Simulation summary

w-AlN, in the GaN lattice by DFT-LDA => calculated minimum direct band gap 3.565 eV [experiment: unstrained AlN (adamantine, P63mc): band gap = 6.2 eV (300 K)]
LiCl (space group Fm-3m, cubic), in the LiBr lattice by PBE0@PBE => calculated minimum direct band gap 7.543 eV [experiment: unstrained LiCl (rock salt, Fm-3m): band gap = 9.4 eV (mostly low-temperature values)]
SnSi3O8 (space group C2/m) by GLLB-SC => calculated minimum direct band gap 6.278 eV
PbTiO₂S (space group Amm2, orthorhombic), pressure: 12 GPa by GGA-PBE => calculated minimum direct band gap 0.813 eV